Simulation summary

DFT (PBEsol) run on BaSrAuP (space group F-43m) (remark: doubtful) finished: mean electronic relative permittivity = 20.44, long-wavelength refractive index (mean over directions) = 4.521
r2SCAN meta-GGA run on WPdPt (space group Cmcm) finished: volume = 15.0 Å³/atom